Computed values

Within HSE06 ΔSCF on r2SCAN+rVV10 geometries, a surface N atom (bonded to 3 Ga, and to O of the adsorbate; 0.1 Å below the adsorbate-free surface's top heavy atom) beside intact adsorbed O2 on clean GaN(10-10) (adsorbed at an areal density of 1.01/nm²) (remark: its lab check passed, but had no case like this) is found to have a core-level N 1s binding energy (from the vacuum level of the adsorbate-free surface, calibrated to one measured line) of 403.24 eV and a core-level N 1s binding-energy shift (relative to the substrate's own line) of 1.45 eV.
An N atom (bonded to 4 Ta at 2.02 to 2.15 Å; 2.7 Å from the defect's centre; 0.4 Å into the electrode from the electrode's outer plane) at interstitial N (1.6 Å into the amorphous HfO2 from the electrode's outer plane) in a stack of TaN(001)/a-HfO2/TaN(001) (+4.8 O/nm²) was studied in r2SCAN ΔSCF (remark: atoms' shifts narrowly missed their lab check; one small model of the interface; the stack has a lower, rebuilt form; includes a wider rearrangement of the stack), where its core-level N 1s binding energy (from the Fermi level, calibrated to one measured line) equals 396.44 eV and its core-level N 1s binding-energy shift (relative to the mean line inside the electrode without the defect) equals -1.59 eV.
Within PBEsol ΔSCF on r2SCAN+rVV10 geometries, a surface N atom (bonded to 2 Si, and to Ga of the adsorbate; 0.2 Å below the adsorbate-free surface's top heavy atom) beside intact adsorbed GaEt3 on clean (0001) surface of β-Si3N4 (adsorbed at an areal density of 0.67/nm²) (remark: its lab check passed, but had no case like this; the surface is metastable, as it has a lower form; partly dissociated, with a bond stretched by over 18%; at best metastable, as a reacted form is lower) is found to have a core-level N 1s binding energy (from the vacuum level of the adsorbate-free surface, calibrated to one measured line) of 403.15 eV and a core-level N 1s binding-energy shift (relative to the substrate's own line) of 0.34 eV.
An N atom (bonded to H, and to O and 2 Hf of the surface) of intact adsorbed NH on am-HfO2 with a surface OH concentration of 6.7 per nm² (adsorbed at an areal density of 0.84/nm²) was studied in PBEsol ΔSCF on r2SCAN+rVV10 geometries (remark: its lab check passed, but had no case like this; one small patch, and a learned potential made the glass; a bond of the surface opens), where its core-level N 1s binding energy (from the vacuum level of the adsorbate-free surface, calibrated to one measured line) equals 403.49 eV.